First-principles data

compound, space group, theory, bulk modulus [GPa]
yttrium tantalum oxide (YTaO4), "Cmmm, orthorhombic", GGA-PBEsol, 186